DFT results

* bismuth diffusion along the Σ5 (310)[001] symmetric tilt grain boundary in fcc rhodium: RPBE (remark: the same calculation in r2SCAN missed its lab check) relative energy of substitutional Bi, referenced to the most stable Bi state there 0.00 eV, ΔE(Bi_Rh–V_Rh) vs. the lowest-energy Bi configuration there 0.43 eV, ΔE of the Bi interstitial or interstitialcy vs. the most stable Bi configuration there 0.87 eV